First-principles data

Q: What does ωB97M-V//r2SCAN+rVV10 give for the reaction Al(THF)* + 3 F* → Al vacancy + AlF3(THF)(g) at a top Al atom (originally bonded to 6 F) on six-coordinate site of α-AlF3(01-12) (in-plane supercell area: 1.92 nm2) (remark: not checked against measurements; a state may be metastable)?
A: The energy to desorb the etch product is 5.63 eV.

Q: What does r2SCAN-D4//ωB97X-D3(BJ) give for gaseous Sb(NHMe)3 (name: tris(methylamido)antimony) (remark: not checked against measurements)?
A: The first vertical ionization energy is 7.50 eV and the adiabatic ionization energy is 7.29 eV.

Task: estimate the rev-vdW-DF2 result for AlI3 adsorbed on Al-terminated θ-CuAl2(001) precovered with 1.1 iPr-amd per nm² (1.83 nm² cell, iPr-amd: N,N'-diisopropylacetamidinate) (remark: this method missed its lab check on clean surfaces; the surface itself rearranges).
Answer: binding energy to the surface (negative if bound) -2.41 eV

Q: What does optB88-vdW//rev-vdW-DF2 give for the reaction C2H2* → 2 CH* on Si-terminated ZrSi2(021) (axes c < a < b) (remark: not checked against measurements)?
A: The reaction energy E_rxn, non-interacting separate adsorbates is -0.56 eV.

Task: estimate the HSE06 on r2SCAN geometries result for an O atom (bonded to 2 In and 1 Ga; 2.97 Å from the defect) at interstitial H (charge -1; as a hydroxyl; nearest metals Ga at 2.4 Å, Ga at 2.5 Å, In at 3.1 Å, Ga at 3.3 Å and Ga at 3.3 Å) in amorphous In-Ga-Zn oxide (In:Ga:Zn = 1:2:1) (remark: such values missed their lab check; a learned potential made the glass; metals trap two of the electrons, and in HSE06 such forms are almost never as stable as charge +1; includes a lasting rearrangement of the glass).
Answer: ¹⁷O quadrupole coupling C_Q (eQV_zz/h) 5.61 MHz

Q: What does DFT-HSE06 give for technetium at the silicon position in β-silicon nitride (charge +1, spin 1, about Cs symmetry, nucleus: Tc with 4 N at 1.83 to 1.92 Å, part of the defect and with the most spin) (remark: not checked against measurements)?
A: The ⁹⁹Tc nuclear quadrupole coupling constant (NQCC), eQV_zz/h is 19.6 MHz and the electric field gradient asymmetry parameter is 0.78.

Q: What does optB88-vdW//rev-vdW-DF2 give for the reaction RuCl4* + Si* → RuCl3* + SiCl* on Ru/Si-terminated CsCl-type RuSi(110) precovered with 14.4 Si per nm² (0.97 nm² cell) (remark: the same calculation in rev-vdW-DF2 missed its lab check on clean surfaces' barriers; the surface itself rearranges; only an estimate, as no saddle converged; it binds differently on the clean surface)?
A: The ΔE_a,app (covered − clean), with gas-phase reference states is 2.53 eV.

Q: What does binary-encounter-Bethe (BEB) theory on G0W0 levels//ωB97X-D3(BJ) give for gaseous NHF (name: fluorohydridonitrogen) (remark: not checked against measurements)?
A: The electron kinetic energy at the ionisation cross-section peak (E_peak) is 104 eV.

Q: What does r2SCAN on HSE06 geometries give for a defect pair of beryllium at the aluminum position and an aluminum-site vacancy in wurtzite aluminum nitride (charge -1, spin 3/2, about Cs symmetry, nucleus: Al with 4 N at 1.87 to 1.89 Å, 5.02 Å from the atom with the most spin) (remark: a state with opposed spins is lower; the ground state is unsure)?
A: The ∫(ρ↑ − ρ↓) dV over the atom's Voronoi cell is 0.002 electrons.

Q: What does DFT-r2SCAN give for an O atom (neighbours Zn at 1.98 Å (which has 4 O), In at 2.11 Å (6 O), In at 2.18 Å (6 O), In at 2.19 Å (5 O); 2.28 Å from the defect) at an O vacancy (charge +2; the missing O was bonded to 3 In and 1 Zn; nearest metals In at 2.2 Å, In at 2.4 Å, In at 2.4 Å, Zn at 2.9 Å and Ga at 3.5 Å) in amorphous indium gallium zinc oxide with an atomic ratio of In:Ga:Zn = 2:1:1 (remark: not checked against measurements; a learned potential made the glass; includes a lasting rearrangement of the glass; without the cell's charged background, about 0.2 eV higher per unit of positive charge; with the core hole its sign may differ)?
A: The initial-state ΔBE(O 1s) vs. the O mean in the defect-free film is 0.24 eV and the ΔE_B(O 1s, initial state) with respect to the same site in the defect-free cell is 0.63 eV.

Task: estimate the B2GP-PLYP-D3(BJ)//ωB97X-D3(BJ) result for gaseous Fe(chd)(CO)3⁺ (doublet, cation of: tricarbonyl(1,3-cyclohexadiene)iron).
Answer: electronic energy of the quartet relative to the doublet 1.25 eV

Q: What does rev-vdW-DF2//r2SCAN+rVV10 give for the etch step (*CH2)Si(CH3)3 + HCl(g) → *CH3 + SiCl(CH3)3(g) (HCl breaking the last Si-C back bond) on α-cristobalite SiO2(101) with 4.9 single silanols per nm² (1.63 nm² cell) (remark: r2SCAN+rVV10 missed its lab check on barriers)?
A: The forward barrier from the adsorbed state is 0.89 eV, the E_TS (relative to separated reactants) is 0.59 eV, the activation energy of the reverse reaction starting from the adsorbed products is 2.02 eV and the ΔE_overall (maximum of later-state minus earlier-state energy, incl. desorption) is 0.89 eV.